r2SCAN meta-GGA gives CaAu$_{4}$Ga$_{2}$Sn in R-3m a DOS at the Fermi level of 0.28 per eV per atom.
r2SCAN meta-GGA gives HfNiIrZn in I-4m2 a DOS at the Fermi level of 0.29 per eV per atom.
r2SCAN meta-GGA gives Cr$_{2}$NiRh$_{9}$ in P4/mmm a DOS at the Fermi level of 0.91 per eV per atom.
r2SCAN meta-GGA predicts that HfVCo in Amm2 has a DOS at the Fermi level of 0.71 per eV per atom.
r2SCAN meta-GGA gives Nb$_{3}$VRu in C2/m a DOS at the Fermi level of 0.62 per eV per atom.
r2SCAN meta-GGA gives RuIr$_{5}$Ga$_{4}$ in P4/mmm a DOS at the Fermi level of 0.46 per eV per atom.
r2SCAN meta-GGA gives Zr$_{3}$Mn$_{2}$Fe in P4/mmm a DOS at the Fermi level of 0.96 per eV per atom.
r2SCAN meta-GGA predicts that Y$_{3}$Co$_{4}$Ga$_{2}$ in C2/m has a DOS at the Fermi level of 0.54 per eV per atom.
r2SCAN meta-GGA gives Ag$_{2}$Zn$_{5}$Ga in I4mm a DOS at the Fermi level of 0.22 per eV per atom.
r2SCAN meta-GGA predicts that YVSb$_{3}$ in Pbcm has a DOS at the Fermi level of 0.35 per eV per atom.
r2SCAN meta-GGA predicts that Ta$_{2}$NbRu in P4/mmm has a DOS at the Fermi level of 0.44 per eV per atom.
r2SCAN meta-GGA gives TiMoCrMn in F-43m a DOS at the Fermi level of 0.56 per eV per atom.
r2SCAN meta-GGA predicts that LaCuPF in P4/nmm has a DOS at the Fermi level of 0.043 per eV per atom.
r²SCAN+rVV10 predicts that LaRhBi$_{2}$ in C2/c has a DOS at the Fermi level of 0.59 per eV per atom.
r2SCAN meta-GGA predicts that Ti$_{6}$ZnBi$_{2}$ in P-62m has a DOS at the Fermi level of 0.61 per eV per atom.
r²SCAN+rVV10 predicts that Ba$_{2}$Au$_{3}$ZnSb$_{4}$ in P-4m2 has a DOS at the Fermi level of 0.21 per eV per atom.
r2SCAN meta-GGA gives La$_{4}$Rh$_{2}$Au$_{5}$ in P2/m a DOS at the Fermi level of 0.45 per eV per atom.
r2SCAN meta-GGA gives Sr$_{2}$Pt$_{7}$ in R-3m a DOS at the Fermi level of 0.45 per eV per atom.
r2SCAN meta-GGA gives Co$_{2}$Ga in I4/mmm a DOS at the Fermi level of 0.69 per eV per atom.
r2SCAN meta-GGA gives TbPt4In in No. 216 a DOS at the Fermi level of 0.57 per eV per atom.
r2SCAN meta-GGA gives Y$_{2}$RuZn in P4/mmm a DOS at the Fermi level of 0.63 per eV per atom.
r2SCAN meta-GGA gives SrZnGe in P6$_{3}$/mmc a DOS at the Fermi level of 0.14 per eV per atom.
r²SCAN+rVV10 gives Sn$_{3}$As$_{4}$ in C2/m a DOS at the Fermi level of 0.31 per eV per atom.
r2SCAN meta-GGA predicts that Y$_{2}$Pd$_{8}$As in P4/mmm has a DOS at the Fermi level of 0.21 per eV per atom.
r2SCAN meta-GGA gives TcBe$_{22}$ in Fd-3m a DOS at the Fermi level of 0.14 per eV per atom.
r2SCAN meta-GGA predicts that Nb$_{9}$Co$_{4}$Ge in I4/mcm has a DOS at the Fermi level of 0.75 per eV per atom.
r2SCAN meta-GGA predicts that Zr$_{12}$TiAl$_{3}$ in P4/mmm has a DOS at the Fermi level of 0.91 per eV per atom.
r2SCAN meta-GGA gives Zr$_{6}$RuPd in I4/mmm a DOS at the Fermi level of 1.00 per eV per atom.
r2SCAN meta-GGA predicts that Zr6GeP2 in P-62m has a DOS at the Fermi level of 0.26 per eV per atom.
r2SCAN meta-GGA predicts that CaNi$_{3}$Ga$_{2}$ in P6/mmm has a DOS at the Fermi level of 0.28 per eV per atom.
r2SCAN meta-GGA predicts that Ti2Rh2Zn in Immm has a DOS at the Fermi level of 0.73 per eV per atom.
r2SCAN meta-GGA gives La$_{3}$Ag$_{6}$In$_{5}$ in Immm a DOS at the Fermi level of 0.65 per eV per atom.